Within HSE06 on r2SCAN geometries, an O atom (bonded to 4 In; 2.61 Å from the defect) at interstitial H (charge -1; as H on metal; nearest metals In at 1.8 Å, In at 2.0 Å, In at 2.2 Å, In at 3.0 Å and In at 3.4 Å) in amorphous In2O3 (remark: such values missed their lab check; a learned potential made the glass; usually not the lowest form at this charge; includes a lasting rearrangement of the glass) is found to have a ¹⁷O C_Q of 3.22 MHz.
Within r2SCAN, an O atom (bonded to 1 In, 1 Ga and 1 Zn at 1.83 to 2.23 Å) in InGaZnO$_4$ (amorphous, low density, 5.53 g/cm³) (quenched sample no. 3, free of defects) (remark: such values missed their lab check; a learned potential made the glass) is found to have a ¹⁷O C_Q of -3.38 MHz and an EFG asymmetry parameter η of 0.61.
An O atom (bonded to 2 In and 1 Ga; 2.65 Å from the defect) at an O vacancy holding two H (charge 0; as two H on metals; the missing O was bonded to 3 In and 1 Zn; nearest metals In at 2.0 Å, In at 2.2 Å, In at 2.3 Å, Zn at 3.1 Å and Ga at 3.6 Å) in amorphous In-Ga-Zn-O (In:Ga:Zn = 2:1:1) was studied in LAK on r2SCAN geometries (remark: such values missed their lab check; a learned potential made the glass), where its ¹⁷O C_Q equals 4.62 MHz.
Within HSE06 on r2SCAN geometries, an O atom (bonded to 3 In; 3.06 Å from the defect) at an O vacancy holding one H (charge -1; as H on metal; the missing O was bonded to 4 In; nearest metals In at 2.2 Å, In at 2.2 Å, In at 2.2 Å, In at 2.3 Å and In at 3.6 Å) in amorphous In-Ga-Zn-O (In:Ga:Zn = 10:1:1) (remark: such values missed their lab check; a learned potential made the glass; it may ionize in a larger cell; metals trap two of the electrons, and in HSE06 such forms are almost never as stable as charge +1) is found to have a ¹⁷O C_Q of 4.95 MHz.